Ta2NbSnTe4Se4, sheet
functional: DFT (PBEsol)
remark: doubtful: it includes the strain energy of another functional's geometry
mixing enthalpy ΔH<sub>mix</sub> with respect to TaNbTe<sub>2</sub>Se<sub>2</sub> and TaSnTe<sub>2</sub>Se<sub>2</sub> in the same 2D structure: 36.53 meV per atom